crystal; system; method; remark; ΔBE(In 3d) relative to the In mean in the defect-free film [eV]
amorphous In-Ga-Zn-O (In:Ga:Zn = 5:1:3); "In atom (with a share of the trapped electrons; neighbours O at 2.12, 2.18, 2.30 and 2.52 Å; nearest metal Zn at 3.11 Å; 3.77 Å from the defect) at interstitial H (charge -1; as a hydroxyl; nearest metals Zn at 2.5 Å, Zn at 2.8 Å, In at 2.8 Å, In at 2.8 Å and Zn at 2.8 Å)"; HSE06 ΔSCF on r2SCAN geometries; "not checked against measurements; a learned potential made the glass; it may ionize in a larger cell; metals trap two of the electrons, and in HSE06 such forms are almost never as stable as charge +1; includes a lasting rearrangement of the glass; without the cell's charged background, about 0.2 eV higher per unit of positive charge"; -1.10